Simulation summary

We ran r2SCAN meta-GGA on BaSrYBiO₆ (space group F-43m, No. 216) and found that its calculated band gap is 2.97 eV.